Calculated properties

[HSE06 ΔSCF on r2SCAN geometries] InGaZnO4 (amorphous, quench rate = 3 K/ps), In atom (with a share of the trapped electrons; neighbours O at 2.21, 2.26, 2.39, 2.40 and 2.40 Å; nearest metal Ga at 3.07 Å; 1.78 Å from the defect) at an O vacancy (charge 0; the missing O was bonded to 3 In and 1 Zn; nearest metals Zn at 1.7 Å, In at 1.8 Å, In at 2.6 Å, In at 3.1 Å and In at 3.3 Å) (remark: not checked against measurements; a learned potential made the glass): ΔBE(In 3d) relative to the In mean in the defect-free film = -0.76 eV